Within r²SCAN, a (312) slab of triclinic Ta₇Nb₈PbC₁₆ (space group #2) is found to have a surface energy of 1.25 J/m2.